With r²SCAN, we obtain for Bi on Ru's site in amorphous Ru50Ta50 (mean over sites) (remark: a learned potential made the glass) an atoms-in-molecules (AIM) charge on Bi of -0.30 e, a V$_{Bader}$(Bi) of 20.1 Å3, a Bi magmom of 0 μ_B and a d$_{NN}$ of Bi of 2.69 Å.
With r²SCAN, we obtain for cleavage along a (111) plane doped with Bi at Rh sites in Rh in Fm-3m (Bi at the cleaved surface after relaxation, Bi areal density 4.0 nm⁻², i.e. 1 per 4 in-plane primitive cells, uncharged cell, interlayer spacing 2.19 Å at the cut) a partial charge on bismuth from Bader analysis of 0.50 e, a shortest bismuth-rhodium distance of 2.797 Å and a height of bismuth relative to the outermost substrate atom of 0.78 Å.